Computed values

When GaSbO4 (Cmmm, orthorhombic) is calculated with Boltzmann equation in r2SCAN+U, the relative contribution of phonon coherences to the lattice thermal conductivity at 300 K (BTE, r2SCAN+U) is 1.00 %, the lattice thermal conductivity anisotropy κ_max/κ_min at 300 K (r2SCAN+U, BTE) is 2.34, the lattice thermal conductivity along the least conductive direction at 300 K (BTE, r2SCAN+U) is 18.95 W/(m K), the mean phonon Γ/ω at 300 K (r2SCAN+U BTE) is 0.90 % and the average lattice thermal conductivity at 300 K (r2SCAN+U) is 33.3 W/(m K).
When Ti3V2O9 (C2/c, monoclinic) is calculated with r2SCAN+U, the density is 4.45 g/cc and the ΔE vs. competing phases is 14 meV per atom. In experiments on it, the density is 4.48 g/cm³ (schreyerite, calculated from X-ray cell).